{"compound": "Zr4Ta4ZnAu3", "space_group": "I4mm, no. 107", "method": "HSE06 hybrid DFT", "formation energy [eV/atom]": -0.28}
{"compound": "RbBeAs", "space_group": "P-6m2", "method": "r2SCAN meta-GGA", "formation energy [eV/atom]": -0.49}
{"compound": "Sr2IrRuFe2Ge4", "space_group": "C222, no. 21", "method": "PET-OMat-S (machine-learned potential)", "formation energy [eV/atom]": -0.41}
{"compound": "NaZnSb", "space_group": "P63/mmc, no. 194", "method": "HSE06 hybrid DFT", "remark": "doubtful: it includes the strain energy of another functional's geometry", "formation energy [eV/atom]": -0.39}